Simulation summary

Formula; Space group; System; Method; Result
CoGaMn2; F-43m, #216; cobalt-site vanadium, 1 in 8; PBEsol+DMFT; "largest lasting moment of a d shell in the paramagnet 3.272 μB; largest instantaneous moment of a d shell 3.498 μB"
CoCu3Ni; Cm, #8; -; PBEsol+DMFT; "largest lasting moment of a d shell in the paramagnet 1.337 μB; largest instantaneous moment of a d shell 1.722 μB; mass enhancement of the quasiparticles 4.444"
Hf2Zr2VS10; C2/m; -; PBEsol+DMFT; "largest lasting moment of a d shell in the paramagnet 1.144 μB; largest instantaneous moment of a d shell 1.902 μB"
Ru4Si3V; P4/mmm, #123; Va(Si)^× (site 1 of 3), 32-atom cell; PBEsol+DMFT; "largest lasting moment of a d shell in the paramagnet 0.269 μB; largest instantaneous moment of a d shell 1.739 μB"
Cl2Cu3H6NiO6; R-3m, #166; -; PBEsol+DMFT; "largest lasting moment of a d shell in the paramagnet 1.836 μB; largest instantaneous moment of a d shell 1.878 μB"
Ag2Co2TeO6; C2/m; -; PBEsol+DMFT; "largest lasting moment of a d shell in the paramagnet 2.872 μB; largest instantaneous moment of a d shell 2.897 μB"
CuO4Ru; Pnc2, #30; Ti(Ru), 1 in 4; PBEsol+DMFT; "largest lasting moment of a d shell in the paramagnet 0.469 μB; largest instantaneous moment of a d shell 1.806 μB"
Cr3N7Ti2Zr2; R3m, #160; -; PBEsol+DMFT; "largest lasting moment of a d shell in the paramagnet 2.391 μB; largest instantaneous moment of a d shell 2.752 μB"